Formula	System	Functional	Remark	Infrared intensity (per cell, field normal to the surface) [km/mol]
α-cristobalite SiO2(101) with 4.9 single silanols per nm²	band of the Si-O stretch of OH bonded to Si (mixed with the bend of OH bonded to Si; motion of the slab's own bonds; the higher in wavenumber of 2 such; one mode per cell) at the reacting site before the step O-MoOCl3* + H2S → O-MoOCl2(SH)* + HCl (earlier: MoOCl4 binds at O-H and loses Cl as HCl), 1.6 nm² cell	r2SCAN+rVV10	not checked against measurements	13